Calculated properties

crystal  space group  case  method  remark  energy of substitution [eV]
CdAs2  #98  point defect Au_Cd, 1/8 substitution  HSE06  doubtful: it includes the strain energy of another functional's geometry  1.21
As2Te3  #2  point defect Br_Te (6-fold site), 1/21 substitution  rev-vdW-DF2  doubtful: it includes the strain energy of another functional's geometry  -0.62
Pt3In2  #194  point defect Bi_In (site 3 of 3), 1/16 substitution  PBEsol  -  1.21
Rb2Cu2TiTe4  #21  point defect Sb_Te, 1/16 substitution  r2SCAN+rVV10  doubtful: it includes the strain energy of another functional's geometry  1.62
Ga4Al3AsSb6  #8  point defect Si_Ga (site 3 of 4), 1/12 substitution  optB88-vdW  doubtful: it includes the strain energy of another functional's geometry  1.12
CaNi4Ga8  #12  point defect Ge_Ga (site 3 of 4), 1/16 substitution  r2SCAN+rVV10  -  0.58
LaAgZn2  #225  point defect Sn_Zn, 1/16 substitution  r2SCAN+SOC  doubtful: it includes the strain energy of another functional's geometry  -0.32
ordered inverse spinel Zn2TiO4  -  point defect As_Zn (6-fold site), 1/8 substitution  PBEsol  doubtful  2.56
In4Ga3Sb7  #119  point defect Ge_Ga (site 2 of 2), 1/6 substitution  LDA  doubtful: it includes the strain energy of another functional's geometry  0.96
Co2HfSi2  #139  point defect Y_Hf, 1/5 substitution  PBEsol  -  -0.20
Ti2FeRh5B2  #127  point defect Cu_Rh (14-fold site), 1/20 substitution  PBEsol  -  1.17
ZrS3  #11  point defect Ag_Zr, 1/8 substitution  rVV10  -  6.69